Computed values

At the r2SCAN+rVV10 level, Cc Cu2SiS3(010) on Pa-3 MgTe2(110) shows a work per unit area to separate the interface into two free surfaces of 0.399 J/m², a d_min (film–substrate) of 2.51 Å and an interface dipole potential of 0.310 eV. According to r2SCAN+rVV10, rhombohedral Al4C3(0001) with a cubic Na2S(111) overlayer has a work per unit area to separate the interface into two free surfaces of 0.328 J/m², a d_min (film–substrate) of 2.66 Å and an interface dipole potential of -1.04 eV.